First-principles data

HSE06 gives a substitutional gallium impurity at the cadmium site (3-fold site) in Cd3Tl2Sb3 in P-1 (1 of 12 replaced) a computed HOMO-LUMO energy gap ΔE_HL of 0.000 eV.
HSE06 gives Sr4HfTi3O11 in Pm a magnetic moment per atom of 0.11 μ_B/atom.
PBEsol gives a substitutional sulfur impurity at the phosphorus site in HgSbP in P3m1 (1 of 24 replaced) a substitutional energy of -0.34 eV.
r2SCAN predicts that Cs2NaLi3As2 in Pm has an a of 6.871 Å, a lattice parameter b of 4.635 Å and a unit-cell parameter c of 7.233 Å.
HSEsol gives a sheet of TiSnPtS6 in R3 (1 layer) a computed bandgap of 1.72 eV.
HSE06 gives lead zirconate (PbZrO3) in R-3c a strong-absorption edge at α = 10 × 10⁴ cm⁻¹ of 4.327 eV, a reflectance (589 nm) of 16.13 %, an optical constant n at 589 nm of 2.342, a 589 nm extinction coefficient of 0.000, an optical constant n at 193 nm of 2.883 and a 193 nm extinction coefficient of 1.520. In the lab, PbZrO3 (Pbam) shows a refractive index of 2.16 (at 589 nm, least principal value).
r2SCAN predicts that a (100) slab of Pt4Cu3 in I4/mmm (4.1 Å thick layer) has an E_vac − E_F of 4.97 eV.
r2SCAN gives InGa2As2Sb in P1 a modulus of rigidity (Hill average) of 35.92 GPa, a Young's modulus (Voigt–Reuss–Hill average) of 89.88 GPa, an isotropic Poisson ratio (VRH) of 0.251, a longitudinal wave velocity of the polycrystalline aggregate of 4.439 km s⁻¹, a transverse sound velocity v_t of the polycrystalline aggregate of 2.559 km s⁻¹ and a θ_D from elastic constants of 283.6 K.